Simulation summary

substitutional C on the Si site near the interface of SiO$_2$ on the polar faces of 4H-SiC, model 3 (SiO$_2$ on Si-face 4H-SiC(0001), interface 1, 3.2 Å deep in the 4H-SiC, site with 4 C neighbours) was studied in TASK (remark: one site in one model; the same calculation in HSE06 missed its lab check), where its effective U for charge state 0 equals 2.58 eV.